{"compound": "V-W-Mo compound V3WMo", "space_group": "C2/m, No. 12", "method": "DFT (r2SCAN)", "smallest molybdenum–molybdenum separation d_min [angstrom]": 2.60, "closest V–W contact distance [angstrom]": 2.60, "closest V–Mo contact distance [angstrom]": 2.62}
{"compound": "yttrium gold silicide YAuSi", "space_group": "P-6m2, No. 187", "method": "DFT (r2SCAN)", "closest Au–Si contact distance [angstrom]": 2.44, "closest Y–Au contact distance [angstrom]": 3.17}
{"compound": "Th-Al compound Th2Al", "space_group": "I4/mcm, No. 140", "method": "DFT (r2SCAN)", "smallest aluminum–aluminum separation d_min [angstrom]": 2.83, "closest Th–Al contact distance [angstrom]": 3.24}
{"compound": "F1 La1 P1 Ru1", "space_group": "P4/nmm, No. 129", "method": "DFT (r2SCAN)", "closest Ru–P contact distance [angstrom]": 2.34, "closest La–F contact distance [angstrom]": 2.58}
{"compound": "C4H4N6O5", "space_group": "P2_1/c, No. 14", "method": "r2SCAN+rVV10", "closest H–N contact distance [angstrom]": 1.01, "closest O–N contact distance [angstrom]": 1.22, "closest C–N contact distance [angstrom]": 1.31}
{"compound": "magnesium gallium germanide MgGa2Ge2", "space_group": "P-3m1, No. 164", "method": "DFT (r2SCAN)", "closest Ga–Ge contact distance [angstrom]": 2.51, "closest Mg–Ge contact distance [angstrom]": 2.88}
{"compound": "Ba-Pd-Au-Sn compound BaPdAuSn2", "space_group": "P4/nmm, No. 129", "method": "DFT (r2SCAN)", "closest Pd–Sn contact distance [angstrom]": 2.70, "closest Au–Sn contact distance [angstrom]": 2.81, "closest Ba–Au contact distance [angstrom]": 3.60}
{"compound": "Ba-Pt-Sn compound BaPtSn", "space_group": "C2/m, No. 12", "method": "DFT (r2SCAN)", "closest Pt–Sn contact distance [angstrom]": 2.66, "closest Ba–Pt contact distance [angstrom]": 3.12}
{"compound": "lanthanum manganese carbide La2Mn2C3", "space_group": "C2/m, No. 12", "method": "DFT (r2SCAN)", "closest Mn–C contact distance [angstrom]": 1.88, "closest La–C contact distance [angstrom]": 2.59}
{"compound": "Ti6RhIr", "space_group": "Cmmm", "method": "DFT (r2SCAN)", "closest Ti–Ir contact distance [angstrom]": 2.71, "closest Ti–Rh contact distance [angstrom]": 2.72, "smallest titanium–titanium separation d_min [angstrom]": 2.72}
{"compound": "Al2 Fe1 O8 Te1", "space_group": "Cmmm, No. 65", "method": "r2SCAN+U", "closest Fe–O contact distance [angstrom]": 1.85, "closest Al–O contact distance [angstrom]": 1.86, "closest Te–O contact distance [angstrom]": 1.91}
{"compound": "Ce1 Cl1 Rb1 S2", "space_group": "P2_1/m, No. 11", "method": "r2SCAN+rVV10", "closest Ce–S contact distance [angstrom]": 2.66, "closest Ce–Cl contact distance [angstrom]": 2.67, "closest Rb–Cl contact distance [angstrom]": 3.21}